Q: What does PBE+D3(BJ) give for a two-dimensional (2D) nanosheet of HfZrSnSe6 (P312, #149) (layer count 3)?
A: The mean distance to the nearest neighbour is 2.685 Å, the height between the outermost atoms is 15.46 Å and the mean spacing of the layers is 6.127 Å.

Q: What does PBE give for the (0 0 1) Mg2MnB6 surface (C2/m, #12) (12.4 Å thick layer)?
A: The mean distance to the nearest neighbour is 1.911 Å, the distance between the film's outermost nuclei is 10.47 Å and the shortest distance between two atoms is 1.621 Å.

Q: What does PBEsol give for the (1 1 0) NbP surface (I41md, #109) (10.6 Å thick layer)?
A: The mean distance to the nearest neighbour is 2.467 Å, the distance between the film's outermost nuclei is 9.465 Å and the shortest distance between two atoms is 2.373 Å.

Task: estimate the PBEsol result for the (0 1 0) Pt2Mo-type VNi2 surface (Immm, #71) (8.8 Å thick layer).
Answer: mean distance to the nearest neighbour 2.459 Å, distance between the film's outermost nuclei 7.032 Å and shortest distance between two atoms 2.428 Å

Task: estimate the PBE result for the (1 0 0) ScVSi2 surface (Pmn21, #31) (3.6 Å thick layer).
Answer: mean distance to the nearest neighbour 2.483 Å, distance between the film's outermost nuclei 2.207 Å and shortest distance between two atoms 2.402 Å

Task: estimate the LDA result for the (11-20) ScGaN2 surface (R-3m, #166) (6.2 Å thick layer).
Answer: mean distance to the nearest neighbour 1.971 Å, distance between the film's outermost nuclei 4.664 Å and shortest distance between two atoms 1.920 Å

Task: estimate the PBE result for the (10-10) surface of cadmoselite (CdSe) (11.4 Å thick layer).
Answer: mean distance to the nearest neighbour 2.632 Å, distance between the film's outermost nuclei 9.371 Å and shortest distance between two atoms 2.561 Å

Task: estimate the PBEsol result for the (11-20) surface of Ga3AlP3As (R3m) (3.9 Å film).
Answer: mean distance to the nearest neighbour 2.304 Å, distance between the film's outermost nuclei 2.660 Å and shortest distance between two atoms 2.281 Å

Q: What does PBEsol give for the (1 1 0) FeCoNi2 surface (Pmmm, #47) (8.0 Å thick layer)?
A: The mean distance to the nearest neighbour is 2.406 Å, the distance between the film's outermost nuclei is 6.029 Å and the shortest distance between two atoms is 2.375 Å.

Q: What does PBEsol give for the (0 1 0) Al3PAsSb surface (Cm, #8) (6.1 Å thick layer)?
A: The mean distance to the nearest neighbour is 2.420 Å, the distance between the film's outermost nuclei is 4.803 Å and the shortest distance between two atoms is 2.325 Å.

Task: estimate the PBE result for the (0 0 1) surface of cuprostibite (Cu2Sb) (12.3 Å thick layer).
Answer: mean distance to the nearest neighbour 2.612 Å, distance between the film's outermost nuclei 10.07 Å and shortest distance between two atoms 2.528 Å

Task: estimate the PBEsol result for the (11-20) CaZn2Sb2 surface (P-3m1, #164) (6.6 Å thick layer).
Answer: mean distance to the nearest neighbour 2.734 Å, distance between the film's outermost nuclei 4.843 Å and shortest distance between two atoms 2.625 Å